{"compound": "hexagonal ordered Si0.5Sn0.5(11-20) surface", "space_group": "P63mc, No. 186", "system": "film thickness: 8.4 Å, termination: H", "method": "DFT-PBEsol", "calculated band gap [eV]": 1.47}
{"compound": "cubic BaF2(1 1 0) surface", "system": "10.9 Å thin film", "method": "DFT-HSE06", "calculated band gap [eV]": 7.23, "experimental value": "bulk BaF2 (Fm-3m): band gap 10.5 eV"}
{"compound": "CdHgMgO3", "space_group": "Cc", "method": "HSE12", "calculated band gap [eV]": 1.92}
{"compound": "RaO", "system": "slab cut parallel to the (11-20) plane, thickness ≈ 12 Å", "method": "HSEsol+SOC", "calculated band gap [eV]": 1.89}
{"compound": "monoclinic In2AlAs2Sb(0 1 0) surface", "space_group": "Cm, No. 8", "system": "8.6 Å thin film", "method": "HSE12", "calculated band gap [eV]": 1.85}
{"compound": "cubic TlCl", "space_group": "Fm-3m, No. 225", "method": "TASK", "calculated band gap [eV]": 4.53, "experimental value": "TlCl (cubic, Pm-3m): band gap 3.2 eV"}
{"compound": "Ti2Ta", "system": "slab cut parallel to the (10-11) plane, about 9 Å thick, with hafnium in place of the outermost titanium", "method": "DFT-HSE06", "calculated band gap [eV]": 0.00}
{"compound": "Sr2Sc2Bi2S", "space_group": "I4/mmm", "system": "(100) surface, 12.2 Å film", "method": "HISS", "calculated band gap [eV]": 0.00}
{"compound": "tetragonal Ti5TaIn4", "space_group": "P4/mmm, No. 123", "method": "DFT-HSE06", "calculated band gap [eV]": 0.00}
{"compound": "InGaAl10Sb2As10", "space_group": "Fmm2", "method": "DFT-HSE06", "calculated band gap [eV]": 1.48}
{"compound": "triclinic Te2O3F2", "space_group": "P-1, No. 2", "system": "ultrathin sheet, number of layers: 2", "method": "HSE06+D3", "calculated band gap [eV]": 4.86}
{"compound": "trigonal HfP2O6F2", "space_group": "P-3m1, No. 164", "method": "HSE12s", "calculated band gap [eV]": 7.08}
{"compound": "tetragonal Rb2TeO2F4", "space_group": "I4/m, No. 87", "method": "HISS+SOC", "calculated band gap [eV]": 6.43}
{"compound": "monoclinic La3Pt4Ge2", "space_group": "C2/m, No. 12", "method": "DFT-HSE06", "calculated band gap [eV]": 0.00}
{"compound": "tetragonal Cs2TeCl4Br2", "space_group": "I4/mmm, No. 139", "method": "DFT-r2SCAN", "calculated band gap [eV]": 2.48}
{"compound": "monoclinic La2Pd2Au3(0 0 1) surface", "space_group": "C2/m, No. 12", "system": "20.1 Å thin film", "method": "DFT-HSE06", "calculated band gap [eV]": 0.00}